| Compound | System | Theory | Remark | log10 kb (s⁻¹ per site, unit coverages) at 300 °C |
|---|---|---|---|---|
| reaction Rh(acac)(cod)* → Rh(CH3C(O)CHC(CH2)O)(cod)* + H* on Rh(100) | acac: acetylacetonate, cod: 1,5-cyclooctadiene | harmonic transition-state theory on RPBE//rev-vdW-DF2 | a bond is so stretched that an adsorbate may be little more than its pieces | 1.3 |